Relaxed structures from a DFT study of Mg on Si's site at the Si core of the basal 30° Shockley partial in SiC (P63mc)

They can include metastable forms and reference structures, such as a clean host or a free molecule. Learned potentials proposed many of the starting structures, and made any amorphous part.

The defect in the dipole's cell (C448MgSi447, charge +2), relaxed in r2SCAN:
896
Lattice="19.1785 -20.1684 -0.681 18.2296 20.1684 0.7312 0 0 12.3107" pbc="T T T"
C 25.999 -0.257 0.039
C 15.4 -0.329 0.1
C 20.714 -0.313 0.053
Si 11.869 0.265 0.052
Si 17.148 0.313 0.052
C 17.276 -17.953 0.171
Si 20.839 -17.332 0.18
C 20.889 -15.442 0.238
Si 19.118 -14.807 0.249
Si 19.1 -4.731 0.239
C 19.052 -2.834 0.174
C 24.434 -2.798 0.21
Si 15.491 -2.218 0.203
Si 20.812 -2.205 0.157
Si 26.213 -2.166 0.239
C 15.558 -15.427 0.277
C 19.142 -12.911 0.285
C 24.502 -12.929 0.308
Si 15.592 -12.277 0.326
Si 20.927 -12.291 0.286
C 15.594 -10.397 0.327
C 20.931 -10.398 0.301
Si 17.37 -9.768 0.303
Si 22.712 -9.769 0.321
C 17.361 -7.876 0.288
C 22.703 -7.865 0.318
Si 15.581 -7.258 0.303
Si 20.914 -7.249 0.288
C 15.561 -5.373 0.278
C 20.893 -5.354 0.252
Si 13.78 -4.754 0.317
Si 24.467 -4.709 0.285
C 13.743 -2.861 0.282
Si 10.249 -2.317 0.339
C 13.811 -12.887 0.374
C 10.256 -10.39 0.438
C 26.288 -10.407 0.378
Si 12.036 -9.769 0.382
Si 28.07 -9.774 0.438
C 12.031 -7.89 0.361
Si 10.251 -7.282 0.423
Si 26.279 -7.229 0.384
C 10.248 -5.412 0.425
C 26.272 -5.311 0.355
C 28.064 -7.855 0.456
Si 8.477 -4.783 0.497
Si 29.889 -4.707 0.506
C 8.486 -2.906 0.534
C 29.924 -2.8 0.542
C 31.663 -5.352 0.567
Si 4.997 -2.221 0.643
Si 31.743 -2.191 0.633
Si 8.667 0.247 0.59
C 3.217 -2.844 0.653
C 5.074 -0.328 0.741
C 31.84 -0.29 0.766
Si 3.326 0.312 0.764
Si 35.43 0.325 0.802
Si 30.124 0.394 0.796
C 3.427 2.202 0.862
Si 7.051 2.785 0.932
Si 33.751 2.852 0.931
C 8.849 2.114 0.987
C 30.214 2.262 1.005
C 7.091 4.683 0.989
Si 5.305 5.335 0.956
Si 7.112 7.854 1.034
Si 10.699 5.294 1.119
Si 32.033 5.401 1.071
C 10.691 7.21 1.118
Si 28.509 2.953 1.171
C 28.479 4.801 1.19
Si 12.472 7.852 1.201
Si 28.487 7.911 1.189
C 12.463 9.755 1.206
Si 24.924 10.404 1.239
C 24.927 12.282 1.229
Si 12.469 12.919 1.229
C 12.5 4.684 1.26
Si 16.076 5.351 1.335
Si 26.708 5.427 1.271
C 16.053 7.247 1.285
C 21.384 7.267 1.323
C 26.708 7.296 1.251
Si 17.826 7.879 1.31
Si 23.15 7.903 1.301
C 17.816 9.767 1.292
C 23.148 9.777 1.276
Si 14.247 10.39 1.254
Si 19.594 10.402 1.296
C 14.248 12.293 1.268
C 19.6 12.294 1.297
Si 17.824 12.917 1.3
Si 23.156 12.911 1.272
C 17.847 14.806 1.324
C 23.171 14.792 1.298
Si 16.076 15.44 1.313
Si 21.407 15.433 1.329
C 14.344 2.19 1.433
C 24.997 2.269 1.376
Si 12.525 2.786 1.359
Si 17.917 2.839 1.448
Si 23.21 2.879 1.417
C 17.868 4.727 1.373
C 23.181 4.756 1.353
Si 21.398 5.38 1.365
C 16.125 17.336 1.365
Si 17.92 17.966 1.393
Si 25.08 0.396 1.533
C 19.712 2.216 1.46
C 18.007 19.86 1.475
C 18.067 -0.321 1.599
C 23.375 -0.298 1.593
Si 14.453 0.299 1.612
Si 19.809 0.322 1.572
C 19.934 -17.958 1.704
Si 18.174 -17.325 1.718
C 16.395 -2.845 1.742
C 21.733 -2.822 1.715
Si 18.148 -2.211 1.702
Si 23.5 -2.194 1.719
C 12.666 -0.351 1.701
C 18.22 -15.436 1.782
Si 16.456 -14.799 1.814
Si 21.796 -14.816 1.787
C 21.82 -12.916 1.822
Si 18.256 -12.287 1.83
Si 23.607 -12.299 1.844
C 18.26 -10.399 1.839
Si 20.038 -9.769 1.837
C 20.029 -7.872 1.827
Si 18.245 -7.252 1.821
C 18.224 -5.363 1.789
C 23.577 -5.339 1.824
Si 16.438 -4.738 1.8
Si 21.776 -4.724 1.785
C 27.187 -2.736 1.83
Si 12.828 -2.233 1.813
C 16.474 -12.908 1.853
Si 12.927 -12.268 1.921
C 12.924 -10.395 1.913
C 23.609 -10.4 1.865
Si 14.702 -9.767 1.869
Si 25.392 -9.771 1.907
C 14.692 -7.878 1.851
C 25.384 -7.855 1.913
Si 12.911 -7.262 1.888
Si 23.593 -7.241 1.86
C 12.893 -5.378 1.872
Si 11.112 -4.756 1.947
Si 27.181 -4.683 1.898
Si 9.363 -9.771 1.985
C 9.36 -7.899 1.968
Si 7.587 -7.273 2.027
Si 28.963 -7.236 2.012
C 7.596 -5.4 2.046
C 28.967 -5.322 2.017
C 11.067 -2.831 1.953
Si 5.836 -4.749 2.103
Si 32.578 -4.724 2.124
Si 7.664 -2.259 2.115
Si 29.023 -2.178 2.069
C 5.875 -2.856 2.157
C 32.623 -2.822 2.175
Si 2.346 -2.208 2.202
Si 34.43 -2.2 2.227
C 7.828 -0.368 2.192
C 2.42 -0.314 2.28
C 29.176 -0.263 2.303
C 34.514 -0.304 2.321
Si 0.67 0.32 2.295
Si 6.027 0.286 2.27
Si 32.767 0.338 2.328
C 6.127 2.174 2.437
Si 4.346 2.818 2.419
C 32.852 2.224 2.467
Si 31.12 2.884 2.541
C 4.396 4.712 2.478
Si 9.782 2.725 2.618
C 9.793 4.644 2.622
C 31.131 4.76 2.613
Si 8.002 5.305 2.553
C 8.009 7.218 2.578
Si 9.793 7.844 2.646
C 27.604 2.327 2.746
Si 29.376 5.412 2.712
C 29.374 7.285 2.719
C 9.786 9.753 2.668
Si 11.568 10.388 2.735
Si 27.636 0.531 2.768
C 25.829 4.789 2.835
Si 13.395 5.329 2.801
C 13.376 7.231 2.757
C 24.044 7.281 2.839
Si 15.153 7.867 2.81
Si 25.817 7.908 2.796
C 15.142 9.76 2.801
C 20.484 9.772 2.835
C 25.815 9.776 2.77
Si 16.923 10.396 2.827
Si 22.259 10.405 2.818
C 11.565 12.299 2.754
C 16.928 12.293 2.834
C 22.265 12.291 2.814
Si 15.149 12.915 2.816
Si 20.492 12.917 2.837
C 15.171 14.81 2.838
C 11.609 2.135 2.9
Si 25.833 2.934 2.886
C 15.194 4.714 2.875
C 20.531 4.736 2.917
Si 18.744 5.364 2.905
Si 24.049 5.404 2.874
C 18.722 7.256 2.858
Si 20.491 7.889 2.858
C 20.513 14.802 2.862
Si 18.745 15.437 2.872
C 18.79 17.331 2.924
C 17.042 2.206 2.995
C 22.366 2.229 2.978
Si 15.239 2.825 2.962
Si 20.575 2.851 2.985
C 15.408 -0.333 3.145
C 20.719 -0.312 3.132
C 26.065 -0.269 3.13
Si 17.151 0.312 3.109
Si 22.46 0.338 3.107
C 17.273 -17.955 3.245
Si 20.813 -2.203 3.235
Si 20.841 -17.332 3.255
C 20.891 -15.441 3.315
Si 19.12 -14.806 3.325
C 20.894 -5.354 3.329
Si 19.1 -4.73 3.317
C 13.743 -2.866 3.339
C 19.053 -2.833 3.254
C 24.443 -2.798 3.286
Si 15.491 -2.221 3.268
Si 26.227 -2.176 3.321
Si 11.794 0.255 3.301
C 15.556 -15.43 3.352
C 13.808 -12.898 3.445
C 19.143 -12.911 3.363
C 24.5 -12.926 3.385
Si 15.59 -12.281 3.4
Si 20.928 -12.291 3.363
C 15.592 -10.4 3.401
C 20.931 -10.399 3.378
Si 17.37 -9.769 3.379
Si 22.712 -9.77 3.398
C 12.031 -7.89 3.438
C 17.361 -7.877 3.364
C 22.703 -7.866 3.394
Si 15.581 -7.259 3.38
Si 20.915 -7.249 3.365
C 15.562 -5.374 3.353
C 26.275 -5.311 3.43
Si 13.781 -4.756 3.39
Si 24.47 -4.71 3.362
C 10.256 -10.393 3.515
C 26.287 -10.409 3.455
Si 12.035 -9.769 3.457
Si 28.069 -9.778 3.517
C 28.063 -7.862 3.535
Si 10.251 -7.283 3.491
Si 26.28 -7.23 3.46
C 10.246 -5.415 3.495
C 31.664 -5.348 3.643
Si 8.474 -4.789 3.586
Si 29.888 -4.712 3.581
C 8.474 -2.916 3.645
C 29.923 -2.8 3.612
Si 10.229 -2.315 3.6
C 3.219 -2.844 3.724
Si 4.999 -2.221 3.712
Si 31.748 -2.197 3.714
C 5.085 -0.327 3.784
C 31.855 -0.296 3.849
Si 3.333 0.312 3.82
Si 8.595 0.262 3.839
Si 35.421 0.324 3.878
Si 30.145 0.385 3.889
C 3.43 2.202 3.936
Si 7.037 2.8 4.017
Si 33.753 2.852 4.013
Si 5.301 5.34 4.035
C 8.814 2.138 4.083
C 30.223 2.253 4.088
C 7.084 4.693 4.069
Si 32.029 5.387 4.144
Si 7.111 7.853 4.111
C 10.22 -0.506 4.162
Si 10.701 5.294 4.193
C 10.691 7.21 4.194
Si 28.506 2.919 4.283
C 12.505 4.688 4.331
C 28.479 4.778 4.275
C 26.71 7.288 4.33
Si 12.473 7.85 4.279
Si 28.487 7.907 4.266
C 12.463 9.752 4.284
Si 14.247 10.389 4.332
Si 24.925 10.403 4.315
C 14.249 12.292 4.346
C 24.927 12.281 4.305
Si 12.469 12.918 4.306
Si 23.156 12.911 4.347
Si 12.538 2.796 4.43
C 23.187 4.751 4.431
Si 16.075 5.35 4.413
Si 21.402 5.377 4.443
Si 26.711 5.417 4.354
C 16.052 7.246 4.363
C 21.386 7.265 4.4
Si 17.826 7.878 4.387
Si 23.153 7.899 4.379
C 17.816 9.766 4.37
C 23.149 9.775 4.353
Si 19.594 10.402 4.373
C 19.6 12.293 4.375
Si 17.824 12.917 4.378
C 17.847 14.806 4.402
C 23.172 14.792 4.371
Si 16.077 15.439 4.392
Si 21.408 15.432 4.404
C 16.124 17.336 4.443
C 14.36 2.192 4.505
C 19.709 2.214 4.537
C 25.011 2.257 4.457
Si 17.914 2.837 4.525
Si 23.221 2.873 4.496
C 17.867 4.725 4.451
Si 17.921 17.964 4.471
C 17.998 19.86 4.549
Si 19.802 0.321 4.648
Si 25.119 0.38 4.626
C 18.05 -0.32 4.677
C 23.393 -0.297 4.665
Si 14.538 0.298 4.674
C 19.937 -17.959 4.778
Si 18.176 -17.325 4.795
C 16.385 -2.841 4.821
C 21.734 -2.822 4.79
Si 18.142 -2.21 4.779
Si 23.5 -2.194 4.793
C 12.85 -0.366 4.758
C 18.22 -15.436 4.857
Si 16.456 -14.799 4.892
Si 21.792 -14.812 4.866
C 16.473 -12.907 4.929
C 21.818 -12.915 4.9
Si 18.256 -12.287 4.907
Si 23.606 -12.3 4.923
C 18.259 -10.399 4.916
C 23.608 -10.401 4.943
Si 14.707 -9.773 4.947
Si 20.038 -9.769 4.915
C 14.704 -7.891 4.928
C 20.028 -7.872 4.904
Si 18.244 -7.252 4.898
Si 23.593 -7.244 4.936
C 12.927 -5.417 4.949
C 18.221 -5.362 4.866
C 23.577 -5.342 4.898
Si 16.434 -4.736 4.878
Si 21.777 -4.724 4.861
C 27.187 -2.745 4.912
Si 12.873 -2.26 4.887
Si 12.928 -12.267 4.995
C 12.925 -10.394 4.988
Si 25.391 -9.773 4.984
C 9.363 -7.891 5.046
C 25.383 -7.859 4.988
Si 12.928 -7.283 4.965
Si 11.152 -4.836 5.022
Si 27.181 -4.689 4.977
C 11.168 -3.007 5.023
Si 9.365 -9.768 5.062
Si 7.586 -7.275 5.105
Si 28.962 -7.24 5.089
C 7.588 -5.405 5.126
C 28.966 -5.329 5.092
Si 29.028 -2.185 5.138
Si 5.826 -4.755 5.181
Si 32.577 -4.727 5.204
C 5.842 -2.87 5.237
Si 7.601 -2.251 5.197
C 32.62 -2.825 5.254
Si 2.354 -2.208 5.278
Si 34.43 -2.203 5.307
C 7.616 -0.358 5.293
C 29.188 -0.274 5.325
C 2.441 -0.313 5.352
C 34.517 -0.305 5.398
Si 0.682 0.319 5.367
Si 5.93 0.302 5.361
Si 32.774 0.336 5.418
C 6.102 2.187 5.518
C 32.857 2.222 5.547
Si 4.336 2.83 5.499
Si 31.128 2.886 5.631
C 4.39 4.719 5.557
Si 8.004 5.306 5.63
Si 9.8 2.738 5.686
C 9.799 4.651 5.699
C 31.133 4.761 5.69
C 8.009 7.219 5.656
Si 9.793 7.843 5.724
C 9.786 9.752 5.747
Si 29.38 5.416 5.789
C 13.375 7.229 5.836
C 29.376 7.287 5.793
C 25.816 9.777 5.847
Si 11.568 10.387 5.812
C 11.566 12.298 5.831
C 10.245 -0.515 5.901
C 27.621 2.283 5.865
C 25.836 4.777 5.915
Si 13.393 5.325 5.882
C 18.722 7.256 5.935
C 24.047 7.278 5.917
Si 15.153 7.866 5.888
Si 20.492 7.888 5.935
Si 25.818 7.908 5.873
C 15.142 9.76 5.879
C 20.485 9.771 5.912
Si 16.923 10.395 5.904
Si 22.26 10.406 5.894
C 16.928 12.292 5.912
C 22.266 12.292 5.891
Si 15.149 12.915 5.894
Si 20.493 12.917 5.914
C 15.171 14.809 5.916
C 20.515 14.803 5.939
C 11.64 2.154 5.96
Si 15.235 2.824 6.042
Si 25.854 2.913 5.969
C 15.192 4.713 5.955
C 20.531 4.735 5.993
Si 18.744 5.363 5.981
Si 24.055 5.398 5.953
Si 18.747 15.438 5.95
C 18.795 17.332 6
Si 27.717 0.451 6.116
C 17.039 2.206 6.076
C 22.366 2.227 6.051
Si 20.575 2.85 6.06
C 20.721 -0.314 6.204
C 26.048 -0.283 6.209
Si 11.869 0.265 6.208
Si 17.147 0.312 6.206
Si 22.461 0.336 6.173
C 17.278 -17.951 6.32
Si 20.839 -17.332 6.335
C 19.053 -2.833 6.328
Si 20.814 -2.205 6.31
C 15.4 -0.329 6.255
C 15.559 -15.427 6.427
C 20.889 -15.442 6.393
Si 19.118 -14.807 6.404
C 19.142 -12.911 6.44
Si 20.927 -12.291 6.441
C 17.361 -7.876 6.443
Si 20.915 -7.249 6.442
C 15.562 -5.373 6.433
C 20.894 -5.355 6.406
Si 19.1 -4.731 6.393
Si 24.464 -4.716 6.438
C 13.743 -2.861 6.437
C 24.428 -2.808 6.36
Si 15.491 -2.218 6.358
Si 26.203 -2.188 6.396
C 13.811 -12.889 6.519
C 24.502 -12.929 6.463
Si 15.591 -12.278 6.478
C 15.593 -10.397 6.481
C 20.931 -10.399 6.456
C 26.287 -10.408 6.533
Si 12.037 -9.769 6.536
Si 17.37 -9.768 6.458
Si 22.712 -9.77 6.476
C 12.031 -7.89 6.516
C 22.703 -7.866 6.472
Si 15.581 -7.258 6.458
Si 26.278 -7.236 6.536
C 26.268 -5.322 6.504
Si 13.78 -4.754 6.472
Si 10.249 -2.317 6.494
C 10.256 -10.391 6.591
Si 28.07 -9.778 6.595
C 28.063 -7.86 6.614
Si 10.251 -7.282 6.578
C 10.248 -5.413 6.58
C 31.662 -5.352 6.719
Si 8.477 -4.783 6.652
Si 29.885 -4.719 6.654
C 8.486 -2.906 6.69
C 29.914 -2.815 6.679
Si 8.667 0.247 6.745
C 3.217 -2.844 6.808
Si 4.997 -2.221 6.798
Si 31.742 -2.204 6.799
C 5.074 -0.328 6.896
C 31.863 -0.304 6.939
Si 3.326 0.312 6.919
Si 35.439 0.327 6.95
Si 30.175 0.392 6.93
C 3.426 2.202 7.016
C 8.849 2.114 7.142
Si 7.051 2.785 7.087
Si 33.754 2.854 7.1
C 7.091 4.683 7.145
Si 5.305 5.335 7.112
C 30.231 2.255 7.174
Si 32.033 5.397 7.222
Si 7.112 7.853 7.189
Si 28.519 2.957 7.348
Si 10.699 5.294 7.275
C 10.691 7.21 7.274
Si 28.488 7.91 7.343
C 12.5 4.684 7.415
C 28.489 4.804 7.352
Si 26.713 5.423 7.43
C 16.053 7.247 7.441
C 26.71 7.293 7.408
Si 12.472 7.851 7.357
C 12.463 9.754 7.362
C 17.816 9.767 7.448
C 23.149 9.776 7.429
Si 14.247 10.389 7.41
Si 24.924 10.404 7.392
C 14.248 12.292 7.423
C 24.927 12.281 7.383
Si 12.469 12.918 7.383
Si 23.156 12.911 7.427
C 25 2.256 7.534
Si 12.525 2.786 7.514
C 17.868 4.726 7.528
C 23.184 4.752 7.507
Si 16.076 5.351 7.49
Si 21.4 5.378 7.519
C 21.385 7.265 7.477
Si 17.826 7.879 7.465
Si 23.152 7.9 7.454
Si 19.594 10.402 7.451
C 19.6 12.294 7.453
Si 17.824 12.917 7.456
C 17.848 14.806 7.479
C 23.171 14.792 7.453
Si 16.078 15.439 7.47
Si 21.407 15.433 7.484
C 16.128 17.335 7.519
Si 17.923 17.966 7.546
C 14.344 2.19 7.588
C 19.711 2.215 7.612
Si 17.916 2.839 7.602
Si 23.213 2.874 7.571
C 18.012 19.861 7.617
C 23.373 -0.303 7.744
Si 19.808 0.321 7.722
Si 25.084 0.378 7.685
C 18.066 -0.322 7.752
Si 14.453 0.299 7.767
C 19.934 -17.958 7.858
Si 18.173 -17.326 7.874
C 18.218 -15.436 7.936
Si 21.795 -14.817 7.943
C 18.224 -5.363 7.943
Si 21.775 -4.726 7.94
C 16.395 -2.845 7.897
C 21.73 -2.824 7.869
Si 18.148 -2.211 7.856
Si 23.495 -2.199 7.872
C 12.666 -0.351 7.856
Si 16.453 -14.798 7.97
C 16.472 -12.907 8.007
C 21.819 -12.917 7.977
Si 18.255 -12.287 7.985
Si 23.606 -12.299 8
C 18.26 -10.399 7.994
C 23.608 -10.401 8.02
Si 14.704 -9.766 8.024
Si 20.038 -9.769 7.992
C 14.693 -7.877 8.006
C 20.029 -7.872 7.982
Si 12.912 -7.262 8.043
Si 18.246 -7.252 7.976
Si 23.593 -7.244 8.015
C 12.893 -5.377 8.027
C 23.575 -5.342 7.979
Si 16.438 -4.738 7.955
C 27.14 -2.786 7.983
Si 12.828 -2.233 7.968
C 28.844 -0.29 8.05
Si 12.929 -12.265 8.073
C 12.927 -10.392 8.066
Si 9.363 -9.77 8.139
Si 25.391 -9.772 8.063
C 9.361 -7.898 8.123
C 25.383 -7.858 8.068
Si 11.112 -4.756 8.103
Si 27.162 -4.704 8.054
C 11.067 -2.831 8.109
Si 28.94 -2.197 8.148
Si 7.587 -7.273 8.182
Si 28.962 -7.234 8.17
C 7.596 -5.4 8.201
C 28.96 -5.317 8.171
Si 5.836 -4.748 8.258
Si 32.578 -4.723 8.279
C 5.874 -2.856 8.313
C 32.625 -2.834 8.324
Si 7.664 -2.259 8.27
C 7.827 -0.368 8.348
Si 2.346 -2.208 8.357
Si 34.431 -2.193 8.38
C 2.42 -0.313 8.434
Si 0.669 0.32 8.449
Si 6.026 0.286 8.426
C 34.553 -0.299 8.456
Si 32.8 0.331 8.518
C 6.126 2.174 8.593
C 32.86 2.228 8.626
Si 4.346 2.818 8.574
C 4.396 4.712 8.634
Si 31.121 2.895 8.74
Si 8.002 5.306 8.709
C 8.008 7.219 8.734
Si 9.782 2.725 8.773
C 9.793 4.644 8.778
C 31.143 4.783 8.756
Si 9.793 7.845 8.802
C 9.786 9.753 8.825
C 27.605 2.358 8.916
Si 29.385 5.43 8.87
C 13.376 7.231 8.913
C 29.376 7.3 8.872
Si 25.814 7.913 8.95
C 25.814 9.78 8.923
Si 11.568 10.39 8.891
C 11.564 12.302 8.909
Si 27.597 0.557 8.975
Si 25.831 2.943 9.041
C 15.194 4.714 9.03
C 25.825 4.797 8.991
Si 13.396 5.329 8.957
Si 24.046 5.407 9.028
C 18.722 7.256 9.012
C 24.042 7.284 8.994
Si 15.153 7.868 8.966
Si 20.491 7.889 9.012
C 15.142 9.762 8.957
C 20.484 9.772 8.99
Si 16.923 10.396 8.982
Si 22.259 10.406 8.972
C 16.927 12.293 8.99
C 22.265 12.291 8.968
Si 15.149 12.916 8.972
Si 20.492 12.917 8.992
C 15.171 14.808 8.994
C 20.512 14.803 9.017
Si 18.745 15.438 9.028
C 11.609 2.136 9.056
C 17.042 2.206 9.149
C 22.36 2.228 9.129
Si 15.239 2.825 9.117
Si 20.571 2.851 9.138
C 20.529 4.736 9.07
Si 18.743 5.364 9.059
C 18.79 17.332 9.079
C 15.409 -0.334 9.3
C 20.711 -0.314 9.284
C 26.024 -0.271 9.301
Si 17.152 0.312 9.264
Si 22.447 0.337 9.253
C 17.276 -17.954 9.402
Si 20.84 -17.333 9.411
C 19.051 -2.834 9.409
C 24.429 -2.802 9.443
Si 15.491 -2.221 9.423
Si 20.811 -2.205 9.39
C 15.557 -15.426 9.509
C 20.89 -15.442 9.471
Si 19.118 -14.807 9.481
C 19.142 -12.912 9.518
C 24.5 -12.926 9.541
Si 20.927 -12.292 9.519
C 20.931 -10.399 9.533
Si 17.37 -9.768 9.535
C 17.362 -7.876 9.519
Si 15.581 -7.258 9.536
Si 20.914 -7.249 9.52
C 15.562 -5.374 9.508
C 20.893 -5.355 9.485
Si 13.781 -4.756 9.545
Si 19.1 -4.731 9.473
Si 24.464 -4.714 9.518
C 13.744 -2.866 9.494
Si 26.21 -2.185 9.478
Si 11.794 0.255 9.456
C 13.809 -12.889 9.601
Si 15.59 -12.279 9.555
C 15.593 -10.397 9.556
C 26.287 -10.408 9.611
Si 12.037 -9.768 9.613
Si 22.712 -9.77 9.554
C 12.032 -7.89 9.594
C 22.703 -7.866 9.551
Si 10.251 -7.283 9.646
Si 26.277 -7.235 9.618
C 26.266 -5.322 9.59
C 10.256 -10.387 9.67
Si 28.069 -9.776 9.673
C 28.063 -7.858 9.692
C 10.246 -5.415 9.651
Si 8.474 -4.789 9.741
Si 29.875 -4.67 9.727
C 29.889 -2.711 9.744
C 31.652 -5.33 9.797
C 8.474 -2.917 9.8
Si 10.229 -2.315 9.755
C 3.217 -2.844 9.88
Si 4.998 -2.221 9.867
Si 31.772 -2.158 9.867
C 5.083 -0.327 9.939
C 32.021 -0.352 9.996
Si 3.33 0.312 9.976
Si 8.595 0.262 9.994
Mg 30.114 0.349 9.988
Si 35.426 0.323 10.037
C 3.429 2.201 10.091
C 8.814 2.137 10.238
Si 7.037 2.801 10.172
Si 33.752 2.853 10.173
C 7.083 4.693 10.224
Si 5.301 5.34 10.19
C 10.22 -0.506 10.317
C 30.225 2.413 10.266
Si 10.701 5.295 10.349
Si 32.03 5.395 10.302
C 10.691 7.21 10.35
Si 7.111 7.854 10.267
Si 28.536 2.987 10.418
C 28.464 4.836 10.428
Si 12.473 7.851 10.434
Si 28.486 7.914 10.421
C 12.463 9.754 10.44
C 12.505 4.688 10.486
Si 26.704 5.442 10.506
C 16.052 7.246 10.518
C 26.702 7.308 10.485
Si 17.826 7.879 10.543
Si 23.15 7.904 10.533
C 17.816 9.767 10.525
C 23.149 9.778 10.508
Si 14.244 10.393 10.487
Si 19.594 10.402 10.528
Si 24.924 10.405 10.47
C 14.244 12.299 10.501
C 19.6 12.294 10.531
C 24.927 12.283 10.46
Si 12.462 12.931 10.461
Si 17.823 12.918 10.533
Si 23.156 12.912 10.502
C 23.171 14.793 10.526
Si 16.075 15.442 10.548
C 24.99 2.267 10.607
Si 12.538 2.796 10.586
Si 23.206 2.88 10.647
C 17.867 4.726 10.606
C 23.18 4.758 10.585
Si 16.075 5.35 10.569
Si 21.397 5.381 10.597
C 21.383 7.267 10.555
C 17.846 14.808 10.558
Si 21.407 15.433 10.559
C 16.122 17.339 10.599
Si 17.918 17.966 10.627
C 14.361 2.192 10.661
C 19.708 2.215 10.692
Si 17.913 2.837 10.681
C 18.004 19.861 10.706
C 18.049 -0.32 10.833
C 23.356 -0.301 10.818
Si 14.539 0.299 10.83
Si 19.799 0.321 10.803
Si 25.054 0.39 10.765
C 19.937 -17.959 10.936
C 21.729 -2.824 10.948
Si 18.141 -2.21 10.935
C 12.85 -0.366 10.913
Si 18.175 -17.327 10.952
C 18.219 -15.437 11.015
Si 16.454 -14.798 11.048
Si 21.792 -14.813 11.021
C 18.221 -5.362 11.022
Si 16.433 -4.737 11.034
Si 21.775 -4.725 11.018
C 16.384 -2.841 10.976
Si 12.873 -2.26 11.042
Si 23.493 -2.196 10.951
C 16.472 -12.906 11.086
C 21.817 -12.915 11.055
Si 18.255 -12.287 11.063
Si 23.606 -12.299 11.078
C 12.927 -10.391 11.145
C 18.259 -10.399 11.072
C 23.608 -10.4 11.099
Si 14.708 -9.771 11.102
Si 20.038 -9.769 11.07
Si 25.391 -9.772 11.142
C 14.704 -7.89 11.084
C 20.028 -7.871 11.06
C 25.383 -7.858 11.148
Si 12.929 -7.282 11.121
Si 18.244 -7.252 11.054
Si 23.593 -7.242 11.094
C 12.927 -5.417 11.105
C 23.576 -5.34 11.058
Si 27.172 -4.685 11.132
C 27.165 -2.751 11.064
Si 12.929 -12.265 11.154
Si 9.365 -9.766 11.218
C 9.364 -7.889 11.202
Si 28.964 -7.226 11.242
C 28.967 -5.304 11.245
Si 11.152 -4.836 11.177
C 11.168 -3.007 11.178
Si 7.586 -7.275 11.261
C 7.588 -5.405 11.282
Si 5.826 -4.755 11.336
Si 28.989 -2.168 11.323
Si 32.575 -4.721 11.361
C 5.842 -2.869 11.392
C 32.618 -2.835 11.415
Si 7.601 -2.251 11.352
Si 2.353 -2.208 11.434
C 7.615 -0.358 11.448
Si 34.424 -2.193 11.462
C 2.439 -0.313 11.511
Si 0.678 0.318 11.528
Si 5.929 0.302 11.517
Si 32.773 0.33 11.544
C 34.534 -0.299 11.573
C 29.031 -0.334 11.682
C 6.102 2.188 11.673
C 32.854 2.227 11.703
Si 4.335 2.83 11.654
C 4.389 4.72 11.712
Si 9.8 2.739 11.841
Si 31.119 2.912 11.764
Si 8.004 5.307 11.786
C 8.009 7.219 11.812
C 9.799 4.651 11.854
C 31.141 4.792 11.863
Si 29.382 5.433 11.942
Si 9.793 7.844 11.879
C 9.786 9.753 11.902
Si 27.565 0.545 11.967
C 27.591 2.35 11.977
Si 13.393 5.326 12.037
C 13.375 7.229 11.991
C 29.375 7.301 11.952
Si 15.152 7.867 12.043
Si 25.814 7.916 12.029
C 15.141 9.761 12.034
C 25.814 9.783 12.004
Si 11.567 10.391 11.967
C 11.564 12.304 11.986
C 22.266 12.293 12.046
Si 15.148 12.917 12.049
C 10.245 -0.515 12.056
C 11.64 2.154 12.115
Si 25.826 2.948 12.112
C 15.192 4.713 12.111
C 20.529 4.737 12.148
C 25.821 4.801 12.066
Si 18.743 5.364 12.137
Si 24.044 5.41 12.107
C 18.722 7.256 12.09
C 24.041 7.286 12.072
Si 20.491 7.89 12.09
C 20.485 9.773 12.068
Si 16.923 10.396 12.059
Si 22.26 10.407 12.05
C 16.927 12.293 12.067
Si 20.493 12.918 12.07
C 15.169 14.809 12.071
C 20.514 14.804 12.095
Si 18.746 15.439 12.106
C 17.04 2.207 12.232
C 22.362 2.23 12.208
Si 15.236 2.824 12.198
Si 20.572 2.852 12.217
C 18.793 17.333 12.157
Si 22.45 0.34 12.335
